Calculated properties

Task: estimate the r²SCAN result for the neutral oxygen vacancy in rhombohedral Ba₂BiSbO₆.
Answer: total magnetic moment change ΔM upon vacancy formation 0.00 μ_B

Q: What does r2SCANh give for Al8 F1 H47 Li8 Rb16 [P1]?
A: The calculated band gap Eg is 3.74 eV.

Q: What does GGA-PBEsol give for NbCrSi [P-62m]?
A: The formation energy per atom is -0.55 eV per atom.

Task: estimate the r2SCAN+rVV10 result for Ba1 O2 Y2 [I4/mmm].
Answer: formation energy per atom -2.53 eV per atom

Q: What does r²SCAN give for Ag1 As1 S1 [Pnma]?
A: The calculated band gap Eg is 0.11 eV.

Q: What does r²SCAN give for W [Im-3m]?
A: The shear elastic modulus is 162 GPa and the tensile modulus is 416 GPa.
Measurements on W (Im-3m) find a shear modulus of 161 GPa (polycrystal, 293 K) and a Young's modulus of 406 GPa (bcc, 298 K).

Task: estimate the r2SCANh result for LiGeSbTe3 [P3m1].
Answer: calculated band gap Eg 1.23 eV

Task: estimate the HSE result for As4 Si2 Sr3 [C2/c].
Answer: net spin moment 0.00 Bohr magnetons per atom

Q: What does r²SCAN give for Ba3 In5 Pd6 [Pmmn]?
A: The formation energy per atom is -0.61 eV per atom.

Task: estimate the r2SCAN+D4 result for C [R-3m].
Answer: formation energy per atom 0.01 eV per atom
Experiment gives C (diamond, Fd-3m) a formation enthalpy of 1.896 kJ/mol (298 K).

Q: What does r²SCAN give for Lu1 Rb1 Se3 Zn1 [Cmcm]?
A: The formation energy per atom is -1.60 eV per atom.

Task: estimate the HSE result for In1 Rb3 Sb2 [Ibam].
Answer: calculated band gap Eg 1.22 eV